Computed values

Within PET-MAD-S 1.6 (machine-learned potential), a sheet of ordered NbPtSe₁.₅S₀.₅Te₂ (remark: doubtful: the cells may differ in a second way, such as a distortion that only some of them made, so their differences needn't come from the stated change) is found to have a mixing enthalpy ΔH_mix with respect to NbPtSe₂Te₂ and NbPtS₂Te₂ in the same 2D structure of -2.671 meV atom⁻¹.
Within PET-MAD-S 1.6 (machine-learned potential), a sheet of PtNbSeSTe₂ is found to have a mixing enthalpy ΔH_mix with respect to NbPtSe₂Te₂ and NbPtS₂Te₂ in the same 2D structure of 2.645 meV atom⁻¹.